monoclinic Zn$_5$Pt in C2/m, #12 / r2SCAN / Pt 5d PDOS at E$_F$ (states/eV/Pt atom): 0.13 / Zn 3d PDOS at E$_F$ (states/eV/Zn atom): 0.006
La4Pd12Cu in Im-3m / r2SCAN / ε$_2$^inter(3 eV): 21 / ε$_2$^inter(5 eV): 9.9
monoclinic InNa$_2$K$_3$O$_4$ in P2$_1$/c, #14 / r2SCAN shifted to the HSE06 gap / n(589 nm) for E ⊥ bc: 1.73 / index of refraction along b at a wavelength of 589 nm: 1.73 / refractive index at 589 nm for light polarized along c: 1.74
monoclinic V$_3$MgO$_8$ in P2$_1$/c, #14 / r2SCAN+U / E above hull: 3 meV atom⁻¹ / D$_{calc}$: 3.40 g cm⁻³; vs expt.: V3MgO8 (orthorhombic): density = 3.39 g/cm³ (observed density)